DFT results

At the HSE06-D3(BJ)//r²SCAN+rVV10 level, the reaction O-Ta(NMe2)4* + N2H4 → O-Ta(NMe2)3(NHNH2)* + HNMe2 (co-reactant's ligand exchange; following O-H* + Ta(NMe2)5 → O-Ta(NMe2)4* + HNMe2; the grafted Ta is bonded to one O of the surface) on α-cristobalite SiO2(101) with a single-silanol surface concentration of 4.9 × 10¹⁴ cm⁻² (cell area 1.63 nm²) (remark: r2SCAN+rVV10 missed its lab check on barriers; a barrierless path may exist; a higher saddle may lie on the way; the saddle covers only a later part of the step) shows an activation barrier (from the start of the path) of 0.02 eV, a transition-state energy (relative to the separated reactants) of -1.07 eV and an overall barrier (largest rise from any state to a later one, desorption included) of 0.92 eV. At the r²SCAN+rVV10 level, the reaction In(CH3)2* → InCH3* + CH3* (decomposition of an adsorbed fragment; the group's CH3 moves to a surface Ge atom that is three or more bonds from its site, and its In atom bonds to a surface Ge atom that is two bonds from its site) at the two atoms of one dimer (Ge-In(CH3)2 and Ge-CH3) on otherwise bare Ge(001)-(2×1) (2.56 nm² supercell) (remark: this method missed its lab check on barriers; the reference surface relaxed to a lower form) shows an activation barrier of 0.56 eV and a reverse barrier of 1.34 eV. According to rev-vdW-DF2//r²SCAN+rVV10, the etch step (*N)Si(OH)3 + H2O(g) + H2O(g) → *NH + H2O(g) + Si(OH)4(g) (H2O breaking the last Si-N back bond, with a second H2O as the proton's relay; once the site has reacted with 2 H2O) on Si3N4 (amorphous, surface NH2: 4.3 nm⁻², surface NH: 4.3 nm⁻²) (Si center with bond distances of 1.62, 1.64 and 1.64 Å to O and 1.75 Å to N before reaction, 1.75 Å bond cleaved, 1.16 nm² simulation cell) (remark: r2SCAN+rVV10 missed its lab check on barriers; a higher saddle may lie on the way; a lower path may exist; its edge-sharing tetrahedra may be unusually reactive; one patch of a glass that a learned potential made; one site of one small amorphous model; the surface is metastable, as it has a lower form) has an activation barrier (from the adsorbed state) of 2.18 eV, a transition-state energy (relative to the separated reactants) of 0.96 eV and a reverse barrier (from the adsorbed products) of 2.54 eV. According to rev-vdW-DF2//r²SCAN+rVV10, the etch step (*Si)Si(OH)3 + H2O(g) → *SiH + Si(OH)4(g) (H2O breaking the last Si-Si back bond; once the site has reacted with 2 H2O) on Si0.5Ge0.5(100)-(2×1), with one H on each dimer atom (at the Si that starts bonded to O at 1.63, O at 1.64, O at 1.64 and Si at 2.35 Å, whose 2.35 Å bond breaks, 1.22 nm² cell) (remark: r2SCAN+rVV10 missed its lab check on barriers; one random arrangement of the alloy) has an activation barrier (from the adsorbed state) of 1.29 eV and a transition-state energy (relative to the separated reactants) of 0.87 eV. At the rev-vdW-DF2//r²SCAN+rVV10 level, the etch step *Ti + *Br → TiBr(g) (the Ti is an adatom, and takes Br from the terrace) on Ti(0001) with its terrace covered by 0.8 Br per nm² (1.19 nm² supercell) (remark: not checked against measurements; its electronic state is in doubt; r2SCAN+rVV10's magnetism here may be an artefact; the saddle may be that of another motion) shows an activation barrier of 0.10 eV and a reverse barrier (from the adsorbed products) of 0.10 eV. According to r²SCAN+rVV10, the etch step Cl(g) → Cl (on the site's own Si), with the surface's Si-Si and Si-Si (the named bond) parted, and Si-Cl formed (the first reaction of Cl• near the Si-Si back bond of (*Si)2SiCl2; once the site has reacted with 1 Cl2) on Si(111) terminated with one Cl per outermost Si atom (1.15 nm² supercell) (remark: this method missed its lab check on barriers; an adsorbed atom starts beneath the surface; another bond may react more easily; includes the strain of a crowded layer; semilocal DFT tends to lower or remove radicals' barriers) has an activation barrier (from the adsorbed state) of 0.28 eV. According to ωB97M-V//r²SCAN+rVV10, the ligand transfer F* + CCl4 → Cl* + CFCl3, which hands Cl to a top Al atom (originally bonded to 2 O and 2 F) on F-terminated α-Al2O3(0001) (10.2 F/nm²) (1.37 nm² supercell) (remark: r2SCAN+rVV10 missed its lab check on barriers; the starting site has a lower form) has an activation barrier (from the adsorbed state) of 0.64 eV, a transition-state energy (relative to the separated reactants) of 0.21 eV, a reverse barrier (from the adsorbed products) of 0.61 eV and an overall barrier (largest rise from any state to a later one, desorption included) of 0.64 eV.